Calculated properties

r²SCAN shifted to the HSE06 gap + spin-orbit coupling predicts that Fr4PtS [P4/mmm, No. 123] has a refractive index at long wavelengths of 2.20, an electronic permittivity of 4.84, a refractive index at 589 nm of 2.45, a birefringence at long wavelengths of 0.019, a birefringence at 589 nm of 0.024 and an onset of direct absorption at 1 per μm of 1.67 eV.
r²SCAN+rVV10 predicts that Tl3La2YSe6 [C2/m, No. 12] has a mean Bader basin volume (Tl) of 31.6 Å³, a mean Bader basin volume (La) of 22.1 Å³, a mean Bader basin volume (Y) of 15.6 Å³ and a mean Bader basin volume (Se) of 35.5 Å³.
r2SCAN predicts that Sc6Pd5Ge [Immm, No. 71] has a plasma frequency of 4.38 eV, a rms Fermi velocity of 4.76 ×10⁵ m/s, a resistivity times mean free path of 13.1 ×10⁻¹⁶ Ω m², a lowest plasma frequency of 4.07 eV, a highest plasma frequency of 4.66 eV and a resistivity times mean free path along best axis of 11.7 ×10⁻¹⁶ Ω m².
r²SCAN+rVV10 gives RbGaPo2 [I4/mcm, No. 140] a calculated least direct gap of 0.97 eV and a calculated band gap with spin-orbit coupling of 0.08 eV.
r2SCAN predicts that Ni2Cu3Zn2 [P-1, No. 2] has a states at the Fermi level of 0.46 per eV per atom.
r2SCAN gives Al7BN8 [Cm, No. 8] an elastic constant (C44) of 140 GPa, an elastic constant (C55) of 128 GPa, an elastic constant (C66) of 128 GPa, an elastic constant (C15) of 1.9 GPa, an elastic constant (C25) of 10.0 GPa and an elastic constant (C35) of -5.5 GPa.
r²SCAN+U predicts that ZnVSi2O6 [C2/c, No. 15] has a formation energy of -2.65 eV/atom.
r2SCAN predicts that NaLaEuH6 [P3, No. 143] has a mean Bader basin volume (Na) of 10.0 Å³, a mean Bader basin volume (La) of 21.1 Å³, a mean Bader basin volume (Eu) of 19.9 Å³ and a mean Bader basin volume (H) of 11.5 Å³.
r2SCAN predicts that AgZn14Al [Amm2, No. 38] has an absorption of a small sphere in water (400 to 700 nm) of 5.0 μm²/μm³ and an absorption of a small sphere in water (700 to 1350 nm) of 2.7 μm²/μm³.
r²SCAN+U gives NaCrU2O8 [Cmmm, No. 65] a magnetic moment of 0.25 μB/atom.
r²SCAN+U gives MnF3 [C2/c, No. 15] a Curie temperature of 144 K, a mean field temperature of 216 K, a Curie Weiss temperature of 216 K, a magnon bandwidth of 58 meV, a spin wave stiffness of 52 meV Å² and an exchange stiffness of 1.6 pJ/m. Experimentally, it has a Curie-Weiss temperature of 8 K.
r2SCAN predicts that PtCuAu2 [P4/mmm, No. 123] has an electrons per atom (filled shells, Pt 5d) of 9.2, a band centre from the Fermi level (filled shells, Pt 5d) of -2.53 eV, an electrons per atom (filled shells, Cu 3d) of 9.8, a band centre from the Fermi level (filled shells, Cu 3d) of -2.07 eV, an electrons per atom (filled shells, Au 5d) of 9.7 and a band centre from the Fermi level (filled shells, Au 5d) of -4.39 eV.
r2SCAN gives hR3-CaSi2 an interband ε2 (3 eV) of 17 and an interband ε2 (5 eV) of 13.
r²SCAN+rVV10 shifted to the HSE06 gap predicts that NpHAt2 [R3m, No. 160] has a refractive index at long wavelengths of 2.38, an electronic permittivity of 5.68, a refractive index at 589 nm of 2.51, a birefringence at long wavelengths of 0.026, a birefringence at 589 nm of 0.028 and a Abbe number of 13.
r2SCAN gives TiNi3Ga2 [P-3m1, No. 164] a mean Bader charge (Ti) of 1.41 e, a mean Bader charge (Ni) of -0.57 e and a mean Bader charge (Ga) of 0.15 e.
r2SCAN predicts that Y2Co2Zn15 [R-3m, No. 166] has a nearest neighbours (Co–Co) of 2.42 Å, a nearest neighbours (Zn–Zn) of 2.50 Å and a nearest neighbours (Y–Co) of 3.06 Å.